When a free-standing (101) film of 8 cation layers cut from polar orthorhombic (Pca21) ZrO2 (polar axis c, in-plane lattice relaxed, with areas as cut, with 1 × (OH⁻ added on the positive face and H⁺ added on the negative face) per 37 Å² cell) is calculated with one-shot HSE06 on r²SCAN+rVV10 orbitals and geometries (remark: not checked against measurements), the surface energy per unit area (mean of both faces, relative to the crystal and free H2O at 0 K) is 1.1 J/m2, the formation energy relative to monoclinic P21/c bulk and gas-phase H₂O at 0 K is 372.0 meV per cation and the parent-crystal ΔE vs. bulk monoclinic (P21/c) is 62.4 meV per cation.

When the aqueous reaction SiF2(OSiH3)2 + H3PO4 → SiF2(OSiH3)(OP(O)(OH)2) + SiH3(OH) (undissociated molecules at 1 mol/L in pure water, no explicit solvent) is calculated with ωB97M-V/SMD//B3LYP-D4 (remark: checked against only a few measurements), the G(products) − G(reactants) at 25 °C is 22.4 kJ/mol and the Eel(products) − Eel(reactants) is 15.6 kJ/mol.

We ran r²SCAN with a full core hole on an O atom (neighbours Ga at 1.90 Å (which has 4 O), Zn at 1.99 Å (4 O), Zn at 2.02 Å (4 O), Zn at 2.10 Å (5 O)) in amorphous 1:3:6 indium-gallium-zinc oxide (defect-free, quenched sample 4, 1 eV broadening, energy scale calibrated to ZnO's measured peak) (remark: not checked against measurements; a learned potential made the glass) and found that its cross section at the 1st of 3 maxima in the O K-edge NEXAFS spectrum is 1.06 Mb, its oxygen K-edge photoabsorption cross section at peak 2 of 3 is 0.92 Mb and its O K-edge absorption cross section at the 3rd of 3 peaks is 0.46 Mb.

When the reaction RuO4 → RuO3* + O* at a full inhibitor layer of 1-hexyne (bound by BuCCH → C6H9* + ½ H2; 6.1 per nm²), less one molecule per cell, on bare Cu(111) (1.48 nm² cell, gas at 10 Pa) is calculated with transition-state theory on r²SCAN+rVV10 (remark: not checked against measurements; from a constrained structure, not a true saddle; the product can fall back, so it assumes a further step that takes 1 s; with estimated vibrations), the common logarithm of the net per-site reaction rate in s⁻¹ at 150 °C, competition from other reactions ignored is -3.6, the common logarithm of the net per-site reaction rate in s⁻¹ at 250 °C, competition from other reactions ignored is -2.8 and the common logarithm of the net per-site reaction rate in s⁻¹ at 350 °C, competition from other reactions ignored is -2.2.

When a neutral N atom on P's site in mixed-dimer (2×4) reconstruction of clean InP(001) (2.77 nm² cell) is calculated with r²SCAN+rVV10, the average bond length between N in the third atomic layer and its host neighbors is 2.23 Å, the mean length of the N atom's bonds to the host (in the fifth atomic layer) is 2.23 Å and the mean length of the N atom's bonds to the host (in the seventh atomic layer) is 2.23 Å.

We ran transition-state theory on optB88-vdW//r²SCAN+rVV10 on the reaction MoCl5 → MoCl4* + Cl* at a full inhibitor layer of p-toluidine (bound by toluidine → C7H8N* + ½ H2; 2.0 per nm²) on bare Mo(110) (1.54 nm² cell, gas at 10 Pa) (remark: not checked against measurements; no saddle was found; the adsorbed precursor is ionized, so this holds only at about one per cell; the inhibitors move aside, over an unknown barrier; the product can fall back, so it assumes a further step that takes 1 s; the products lie above the transition state; with estimated vibrations) and found that its common logarithm of the net per-site reaction rate in s⁻¹ at 250 °C, competition from other reactions ignored is -4.3, its common logarithm of the net per-site reaction rate in s⁻¹ at 400 °C, competition from other reactions ignored is -3.6 and its common logarithm of the net per-site reaction rate in s⁻¹ at 550 °C, competition from other reactions ignored is -3.1.

When the etch step (*O)SiF3 + HF(g) → *OH + SiF4(g) (HF breaking the last Si-O back bond; once the site has reacted with 1 HF) on amorphous SiO₂ with an areal fluorine density of 4.1 atoms/nm² (at the Si that starts bonded to F at 1.56, F at 1.57, F at 1.57 and O at 1.61 Å, whose 1.61 Å bond breaks, 1.45 nm² cell) is calculated with HSE06-D3(BJ)//r²SCAN+rVV10 with a CCSD(T) cluster correction (remark: not checked against measurements; one patch of a glass that a learned potential made; one site of one small amorphous model; the surface is metastable, as it has a lower form), the binding energy of the reactant to the surface (negative if bound) is -0.20 eV, the ΣE(isolated products) − ΣE(isolated reactants) is -0.24 eV, the reaction energy from separated reactants to adsorbed products is -0.42 eV and the desorption energy of the gas-phase product is 0.18 eV.

When a Ru atom (in C10H9Ru; bonded to 10 C) of the adsorbed product of the step RuCp2 → C10H9Ru* + H* (RuCp2 dissociates at a C-H bond of a ring) on clean (0001) surface of ruthenium (coverage 0.99 per nm²) is calculated with RPBE ΔSCF on r²SCAN+rVV10 geometries (remark: not checked against measurements; the product may have lower forms; less sure for a transition metal in a compound), the core-level Ru 3d5/2 binding-energy shift (relative to Ru bonded to 10 C in gaseous RuCp2, after adding the adsorbate-free surface's work function) is -0.61 eV.

When an O atom (bonded to 1 In, 1 Ga and 2 Zn at 1.85 to 2.42 Å) in a-InGaZnO₄ (cooling rate 3 K/ps) (defect-free, quenched sample 3) is calculated with r²SCAN with semicore states (remark: such values missed their lab check; a learned potential made the glass; the sign means little, as η is near 1), the ¹⁷O QCC (C_Q) is -2.51 MHz.

When the N_O-N_O associate in m-HfO₂ (charge +4, at a 3-fold site of O, C1 symmetry, atom: one of the defect's two N, with 1 N and 3 Hf as neighbours) is calculated with DFT-r2SCAN, the highest local vibrational mode (LVM) frequency with only this atom allowed to move is 1594 cm⁻¹, the middle principal Einstein frequency of the atom with the rest of the lattice held fixed is 352 cm⁻¹ and the Einstein wavenumber along the softest principal axis (all other atoms fixed) is 253 cm⁻¹.

We ran r²SCAN with HSE06 band edges on a Pd_Ge center in zinc-blende Ge₀.₅Si₀.₅ (remark: unreliable, as a larger cell changes the relaxation energy greatly) and found that its average vibrational quantum for hole capture by a center of charge -1 is 33 meV.

We ran r²SCAN+rVV10 on the reaction Cl* + H* → HCl(g) (recombinative desorption) at neighbouring atoms of two dimers in one row (Ge-Cl and Ge-H) on otherwise H-terminated Ge₀.₈₇₅Sn₀.₁₂₅(001)-(2×1), coherently strained to Ge (−1.9% strain) (2.56 nm² cell) (remark: not checked against measurements; one random arrangement of the alloy) and found that its energy of reaction to the separated products is 2.16 eV, its ΔE(ads. products), pre-desorption reaction energy is 2.02 eV and its product desorption energy is 0.15 eV.

We ran RPBE//r²SCAN+rVV10 on the reaction Cl* + H* → HCl(g) (recombinative desorption) at two neighbouring rebonded atoms at a step's foot (Si-Cl and Si-H) on 2×1-reconstructed Si(001) with rebonded SB steps, otherwise Cl-terminated (4.73 nm² cell) (remark: r2SCAN+rVV10 missed its lab check on barriers; the saddle may be that of another motion) and found that its activation energy is 2.71 eV, its Ea,rev (from adsorbed products) is 0.04 eV and its energetic span of the reaction path, desorption included (largest rise from any state to a later one) is 2.71 eV.

We ran RPBE + harmonic transition-state theory on rescaled r²SCAN geometries and vibrations on diffusion of interstitial argon in cubic TiN (Fm3̄m) (at rest Ar takes a site of N and pushes that atom out, under 1 bar of Ar, as if the solution stayed dilute and no compound formed) (remark: not checked against measurements; the small cell strains the interstitial, raising its energy; the small cell strains the saddle, raising its energy) and found that its log₁₀[Φ/(atoms m⁻¹ s⁻¹)] at 100 °C is -199.3, its log₁₀[Φ/(atoms m⁻¹ s⁻¹)] at 400 °C is -103.7 and its log₁₀[Φ/(atoms m⁻¹ s⁻¹)] at 800 °C is -59.3.

We ran DFT-HSE06 on zinc on the hafnium site near the interface of a-HfO₂ on a-InGaZn₄O₇ (1.0 Å into the amorphous HfO2 from interface 1, at a site bonded to 5 O) (remark: one site in one model; a metastable level; this method missed its lab check; includes rebonding) and found that its ε_vert(-1→-2) − E_VBM(a-InGaZn₄O₇) is 3.28 eV, its energy gained by relaxing the defect in charge state -2 from the geometry of charge state -1 is 1.83 eV, its ε_vert(-2→-1) − E_VBM(a-InGaZn₄O₇) is 0.27 eV, its energy gained by relaxing the defect in charge state -1 from the geometry of charge state -2 is 1.18 eV and its ΔQ (-1/-2) is 9.6 amu^½ Å.

When vacancy-assisted tungsten migration in tetragonal IrO₂ (P4₂/mnm) (on Ir's site, paired with a vacancy of Ir) is calculated with optB86b-vdW on r²SCAN geometries (remark: not checked against measurements; a lower path may be missing; activation energies built on it missed their lab check), the activation energy for migration in the [001] direction is 5.40 eV and the peak energy of the highest impurity–vacancy exchange step, measured from the most strongly bound impurity–vacancy pair is 4.06 eV.

We ran DFT-r2SCAN on a Ga atom (neighbours O at 1.90, 1.92, 1.93, 2.00, 2.00 and 2.21 Å; nearest metal Ga at 2.87 Å; 4.72 Å from the defect) at an O vacancy (charge +1; the missing O was bonded to 3 Ga; nearest metals Ga at 1.8 Å, Ga at 1.9 Å, Ga at 2.2 Å, Ga at 3.4 Å and Ga at 3.5 Å) in a-Ga₂O₃ (remark: not checked against measurements; a learned potential made the glass; this method's Ga and In couplings were 30 to 70% too small in two measured radicals; the isotropic part lacks core polarization; this form is never the stable one in HSE06) and found that its A_iso(⁶⁹Ga) is 39.8 MHz, its smallest-magnitude principal value of the ⁶⁹Ga hyperfine tensor is 38.2 MHz, its gallium-69 principal hyperfine parameter A of intermediate magnitude is 38.3 MHz and its ⁶⁹Ga hyperfine tensor eigenvalue of greatest magnitude is 42.8 MHz.

When a Mo_Ni center in cubic NiAl (Pm3̄m) is calculated with RPBE (remark: not checked against measurements), the defect formation energy relative to the lowest-energy Mo site at the Ni-rich limit where a native defect becomes spontaneous is 0.59 eV, the defect formation energy relative to the lowest-energy Mo site at the Al-rich limit where a native defect becomes spontaneous is 0.00 eV and the formation energy relative to the most stable Mo site, at the midpoint of the chemical potential range is 0.00 eV.

When the reaction between adsorbed Al(N(CH₃)₂)2 and adsorbed TiBr₄ yielding Al(N(CH₃)₂)2Br and TiBr₃ adsorbates on aluminum-terminated Al₃Ti(110) is calculated with rev-vdW-DF2 (remark: this method puts whole depositions too far uphill; the program warned about an electronic state), the energy of reaction with all species adsorbed separately is -0.06 eV.

When a threefold-coordinated Si defect (bonded to three Si) to which F is added, near the interface of HfO₂ on (001)-oriented Si (0.6 Å into the Si from interface 1, the upper (001) face of Si against HfO2) is calculated with DFT-r2SCAN (remark: one site in one model; the site was built around H, so may be tight; a lower structure may be missing; not checked against measurements), the binding energy of F relative to a free F atom (positive if bound), charge state 0 before and after binding is 5.46 eV, the BE relative to gas-phase atomic F (EF − EV = 0 in Si, positive = favorable binding) is 5.46 eV, the F detachment energy to a free atom (electron chemical potential at Si midgap, positive if bound) is 5.46 eV and the F binding energy with respect to the isolated atom, Fermi energy at the conduction-band edge of Si (positive if binding is favourable) is 5.33 eV.

We ran RPBE ΔSCF on r²SCAN+rVV10 geometries on a surface Ni atom (bonded to 4 Si, and to Si of the adsorbate; level with the adsorbate-free surface's top heavy atom) beside reacted SiCl2 (split into ClSi (on Ni and Si) and Cl (on Si)) on bare NiSi(010), in the setting Pnma, whose b is the shortest axis (coverage 0.89 per nm²) (remark: its lab check passed, but had no case like this; the thin slab distorts; the surface is metastable, as it has a lower form; other products may be lower) and found that its EB(Ni 2p3/2) − EB(substrate Ni 2p3/2) is -0.42 eV.

When gaseous SiO2⁻ (doublet, anion of: silicon dioxide) is calculated with ωB97X-D3(BJ), the Hirshfeld atomic charge of Si is 0.15 e, the Hirshfeld charge per O atom is -0.58 e, the Hirshfeld spin density on Si is 0.68 and the Hirshfeld spin population per O atom is 0.16.

When intralayer H interstitial in free-standing monolayer 1T-ZrS₂ is calculated with r²SCAN+rVV10 + spin-orbit coupling (remark: a shallow level, mostly set by the cell's size; depends on the cell's size; the same atoms are lower as another defect; one charge is never the lowest in HSE06 (negative U); such values missed their lab check), the donor level (+/0) above Ev is 1.27 eV, the donor level (+/0) below Ec is 0.23 eV and the ε(+1/0) − E_vac is -5.49 eV.

We ran harmonic transition-state theory on r²SCAN+rVV10//rev-vdW-DF2 on the conversion of adsorbed WOCl₄ and adsorbed silicon into adsorbed WOCl₃ and adsorbed SiCl on W(110) (remark: the same calculation in rev-vdW-DF2 missed its lab check on barriers; the barrier may be far too high, as the path may not begin at the reactant's lowest pose) and found that its log10 of the forward rate constant in s⁻¹ at 200 °C, per site at unit coverages is 4.0, its log10 of the forward rate constant in s⁻¹ at 300 °C, per site at unit coverages is 5.6, its log10 of the forward rate constant in s⁻¹ at 400 °C, per site at unit coverages is 6.7 and its log10 of the reverse rate coefficient in s⁻¹ per surface site at 300 °C, for unit coverages of the reacting species is 0.7.